DFT results

ordered Ge₀.₅Si₄.₅C₂ (space group Cm), +0.5% biaxial strain in the (100) plane by r2SCAN => cell volume per atom 14.3 Å3/atom